The band of the Si-O stretch of OH bonded to Si (the lower in wavenumber of 2 such; one mode per cell) at the reacting site after the step Mg-O-H* + Hf(NMe2)4 → Mg-O-Hf(NMe2)3* + HNMe2 (earlier: MgCp2 binds at O-H and loses Cp as CpH, then H2O replaces the grafted group's Cp with OH, releasing CpH) on hydroxylated (101) face of α-cristobalite SiO$_2$ with 4.9 OH nm⁻² present as single silanols (computational cell 1.6 nm² in area) was studied in rev-vdW-DF2 (remark: not checked against measurements; the product may have lower forms), where its IR intensity per cell from the dynamic dipole normal to the surface equals 56 km/mol.